[Boltzmann equation in r²SCAN+U] FOV in Pmn21, No. 31: coherence fraction κ_C/κ_L at 300 K (r2SCAN+U, BTE) = 6.00 %, average frequency-normalised phonon broadening at 300 K from r2SCAN+U Boltzmann transport calculations = 1.50 %
[Boltzmann equation in r²SCAN+U] O4PtV in I41md, No. 109: coherence fraction κ_C/κ_L at 300 K (r2SCAN+U, BTE) = 2.00 %, average frequency-normalised phonon broadening at 300 K from r2SCAN+U Boltzmann transport calculations = 1.00 %
[Boltzmann equation in r²SCAN+U] BiFeMnO6Sr in R3, No. 146: coherence fraction κ_C/κ_L at 300 K (r2SCAN+U, BTE) = 18.17 %, average frequency-normalised phonon broadening at 300 K from r2SCAN+U Boltzmann transport calculations = 4.32 %
[Boltzmann equation in r²SCAN+U] MgMnO4 in Cmcm, No. 63: coherence fraction κ_C/κ_L at 300 K (r2SCAN+U, BTE) = 6.00 %, average frequency-normalised phonon broadening at 300 K from r2SCAN+U Boltzmann transport calculations = 2.10 %